Computed values

## H-covered Si(001)-2×1, reaction SiH4(g) + H* → SiH3* + H2(g) (exchange with a surface group; the molecule's Si atom gives one of its own H atoms to the leaving group, and takes the surface's) at a surface Si atom, 2.36 nm² cell
transition-state theory on HSE06-D3(BJ)//r²SCAN+rVV10 results
remark: not checked against measurements
log₁₀ of the rate of crossing the barrier from the gas, per free site, in s⁻¹, at p = 1 Torr and T = 400 °C: -10.9
log₁₀ of the rate of crossing the barrier from the gas, per free site, in s⁻¹, at p = 1 Torr and T = 600 °C: -7.0
log₁₀ of the rate of crossing the barrier from the gas, per free site, in s⁻¹, at p = 1 Torr and T = 800 °C: -4.6
log₁₀ of the rate of crossing the barrier from the gas, per free site, in s⁻¹, at p = 1 Torr and T = 1000 °C: -2.9
log10[k(400 °C)/s⁻¹], starting from the adsorbed state: -4.0
log10[k(600 °C)/s⁻¹], starting from the adsorbed state: 0.1

## non-crystalline In-Zn oxide of metal composition In:Zn = 1:5, Zn atom (neighbours O at 1.90 and 1.93 Å; nearest metal Zn at 2.69 Å; 2.02 Å from the defect) at an O vacancy (charge +1; the missing O was bonded to 1 In and 4 Zn; nearest metals Zn at 2.0 Å, Zn at 2.0 Å, Zn at 2.0 Å, In at 2.5 Å and Zn at 2.7 Å)
r2SCAN results
remark: a learned potential made the glass; it may ionize in a larger cell; this form is never the stable one in HSE06
atomic s spin population ρs in the PAW sphere: 0.028 electrons
α minus β p-electron population in the atom's PAW sphere: 0.027 electrons
d-orbital spin population in the atom's PAW sphere: 0.011 electrons